Q: What does DFT-r2SCAN give for Cu3TaSSe3 in R3m?
A: The volume is 22 Å^3/atom.

Task: estimate the DFT-r2SCAN result for Pb substituting for Ag in AgH3NBr in P21/m (1 in 8).
Answer: energy of substitution 0.5 eV

Q: What does HSE06+D3(BJ) give for Pt5Se7STe2 in P-1 (well-separated dopants) (remark: doubtful: it includes the strain energy of another functional's geometry)?
A: The energy of the pair relative to the two isolated defects is -0.011 eV.

Q: What does DFT-PBEsol give for Mn2Pd6Ag in C2/m (remark: not the ground state)?
A: The volume is 15 Å^3/atom.

Q: What does DFT-PBEsol give for Ho2PdZn in P4/mmm?
A: The cell length a is 3.508 Å, the cell length c is 6.886 Å, the density is 9.830 g/cc, the mean nearest-neighbor separation is 3.007 Å and the shortest interatomic distance d_min is 2.995 Å.

Q: What does DFT-r2SCAN give for V(Ni)⁰ (site 3 of 3) in Ni3Si in I4/mmm (32-atom supercell)?
A: The electronic DOS in a window of about ±0.4 eV centered on the Fermi energy is 0.864 states/eV per atom.

Task: estimate the HSE12s result for V(Al)⁰ (next to 1 Al, 2 As and 4 Sb) in Al2AsSb in Cm (32-atom supercell).
Answer: electronic DOS in a window of about ±0.4 eV centered on the Fermi energy 0.274 states/eV per atom

Task: estimate the DFT-r2SCAN result for Rb8SeSTe2 in P2/m.
Answer: Debye temperature derived from elastic moduli 127.3 K